DFT results

[DFT-PBEsol] α-cristobalite SiO2(101) with 4.9 single silanols per nm², band of the O-H stretch of OH bonded to Si (one mode per cell) at the reacting site after the step O-H* + SiH2I2 → O-SiH2I* + HI, 1.6 nm² cell (remark: the product may have lower forms): average length of the stretching bonds = 0.970 Å
[DFT-PBEsol] bare silicon (001) surface with a 2×1 reconstruction, band of the Si-As stretch of AsH2 bonded to Si (mixed with the motion of the slab's own bonds; one mode per cell) at the reacting site after the step AsH3(g) → AsH2* + H* (at the two atoms of one dimer (bare Si and bare Sn)), cell area 2.4 nm² (remark: the product may have lower forms): average length of the stretching bonds = 2.383 Å